Relaxed structures from a DFT study of the reaction Ni(dmap)2* → Ni(CH3N(CH3)CHCH(CH3)O)(dmap)* + H* on Ni/Si-terminated NiSi(111) precovered with 2.6 N(CH3)2 per nm²

They can include metastable forms and reference structures, such as a clean host or a free molecule. Learned potentials proposed many of the starting structures, and made any amorphous part.

A slab (C8H24N4Ni56Si64), relaxed in rev-vdW-DF2 with the first 68 atoms held:
156
Lattice="12.7812 0 0 -2.3901 12.0786 0 0 0 27.5" pbc="T T F"
Si 12.391 1.375 6
Si 5.402 4.395 6
Si 11.195 7.415 6
Si 4.207 10.434 6
Ni 7.761 0.351 6.214
Ni 0.773 3.371 6.214
Ni 6.566 6.391 6.214
Ni -0.422 9.41 6.214
Si 2.795 2.331 6.349
Si 8.588 5.351 6.349
Si 1.6 8.37 6.349
Si 7.393 11.39 6.349
Si 8.068 2.721 6.425
Si 1.08 5.741 6.425
Si 6.873 8.76 6.425
Si -0.115 11.78 6.425
Ni 10.09 1.681 6.56
Ni 3.102 4.701 6.56
Ni 8.895 7.721 6.56
Ni 1.907 10.74 6.56
Si 5.46 0.657 6.774
Si 11.253 3.677 6.774
Si 4.265 6.697 6.774
Si 10.058 9.716 6.774
Ni 4.741 2.824 7.511
Ni 10.534 5.844 7.511
Ni 3.546 8.863 7.511
Ni 9.339 11.883 7.511
Ni 1.213 1.257 7.78
Ni 7.007 4.277 7.78
Ni 0.018 7.296 7.78
Ni 5.811 10.316 7.78
Si 7.483 0.404 8.517
Si 0.494 3.424 8.517
Si 6.288 6.443 8.517
Si -0.701 9.463 8.517
Ni 8.646 2.4 8.731
Ni 1.658 5.42 8.731
Ni 7.451 8.439 8.731
Ni 0.463 11.459 8.731
Si 10.668 1.36 8.866
Si 3.16 1.75 8.942
Si 3.68 4.379 8.866
Si 8.953 4.77 8.942
Si 9.473 7.399 8.866
Si 1.965 7.789 8.942
Si 2.485 10.419 8.866
Si 7.758 10.809 8.942
Ni 5.182 0.71 9.077
Ni 10.975 3.73 9.077
Ni 3.987 6.749 9.077
Ni 9.78 9.769 9.077
Si 6.345 2.706 9.291
Si -0.643 5.725 9.291
Si 5.15 8.745 9.291
Si -1.838 11.765 9.291
Ni -0.167 1.853 10.028
Ni 5.627 4.873 10.028
Ni -1.362 7.892 10.028
Ni 4.432 10.912 10.028
Ni 9.087 0.286 10.296
Ni 2.099 3.305 10.296
Ni 7.892 6.325 10.296
Ni 0.903 9.345 10.296
Si 8.368 2.453 11.033
Si 1.38 5.472 11.033
Si 7.173 8.492 11.033
Si 0.185 11.512 11.033
Ni 3.736 1.414 11.205
Ni 9.516 4.456 11.242
Ni 8.361 10.48 11.227
Ni 2.537 7.484 11.27
Si 5.733 0.356 11.407
Si 11.519 3.365 11.42
Si 4.576 6.423 11.449
Si 9.843 6.818 11.428
Si 10.385 9.445 11.432
Si 11.037 0.752 11.469
Si 4.03 3.79 11.485
Si 2.857 9.826 11.466
Ni 6.051 2.735 11.572
Ni -0.925 5.743 11.554
Ni 4.887 8.769 11.568
Ni -2.094 11.796 11.584
Si 1.455 1.722 11.753
Si 7.212 4.75 11.753
Si 0.226 7.774 11.763
Si 6.06 10.76 11.76
Ni 7.681 0.863 12.518
Ni 0.68 3.905 12.516
Ni 6.492 6.931 12.663
Ni 9.922 2.286 12.841
Ni 2.924 5.334 12.838
Ni 8.703 8.297 12.817
Ni -0.545 10.028 12.79
Ni 1.755 11.371 12.864
Si 3.403 1.359 13.6
Si 9.153 4.334 13.607
Ni 10.319 6.415 13.61
Si 2.197 7.404 13.642
Si 8.073 10.383 13.606
Ni 11.503 0.424 13.69
Ni 4.491 3.47 13.729
Ni 3.322 9.49 13.687
Ni 1.025 1.615 13.893
Si 6.416 2.303 13.931
Ni 6.813 4.577 13.909
Si -0.537 5.322 13.924
Ni -0.162 7.607 13.925
Si 10.627 8.768 13.892
Ni 5.656 10.565 13.919
Si 11.864 2.803 14.012
Si 4.88 5.86 13.958
Si 3.738 11.838 13.958
Si 9.27 0.424 14.216
Si 2.264 3.513 14.221
Si 8.123 6.524 14.288
Si -1.789 11.416 14.319
Si 1.136 9.592 14.355
Si 5.003 8.275 14.566
N 8.155 6.682 16.029
H 8.151 8.779 16.069
N 1.022 9.699 16.091
N -1.663 11.415 16.081
H 2.638 0.229 16.204
N 5.238 8.296 16.298
H -0.783 8.613 16.261
H 9.173 10.64 16.336
H 2.828 10.769 16.331
H 8.103 4.602 16.402
H 5.45 10.394 16.403
H 5.03 6.209 16.564
C 8.544 7.933 16.648
H 9.648 8.04 16.719
C 1.72 0.125 16.795
C 8.456 5.531 16.872
C 0.095 8.887 16.863
C 2.131 10.149 16.912
C 9.941 11.181 16.902
H 1.339 1.139 17.031
H 9.544 5.434 17.065
C 5.485 9.511 17.06
H 11.882 0.056 17.247
C 5.112 7.131 17.158
H 0.574 7.95 17.214
H 2.696 9.289 17.32
H 6.475 9.49 17.547
H 8.14 7.994 17.674
H 7.945 5.633 17.846
H 5.989 7.03 17.822
H 4.211 7.213 17.797
H -0.255 9.443 17.752
H 10.206 10.586 17.797
H 1.76 10.748 17.765
H -0.416 11.711 17.752
H 4.728 9.635 17.856
